TiZrSr2O6 (P4/mmm, no. 123); SevenNet-l3i5 (machine-learned potential); volume: 13.6 Å³ per atom
Hf2CaBaO6 (I-42m, no. 121); r2SCAN; volume: 13.7 Å³ per atom
ordered Al0.5In0.5Sb (P-4m2, no. 115); LDA; volume: 31.1 Å³ per atom
AlB5P6 (Amm2); PBE+D3(BJ); volume: 16.3 Å³ per atom
Ga4C (P-43m); PBE; volume: 16.8 Å³ per atom
In2GaAs3 (P3m1, no. 156); PBEsol+D3(BJ); volume: 25.7 Å³ per atom
ordered WS0.5Se1.5 (P3m1, no. 156); PBE+D3(BJ); volume: 19.2 Å³ per atom
PbCd2SeTe2 (Imm2), at 2 GPa; r2SCAN; volume: 35.1 Å³ per atom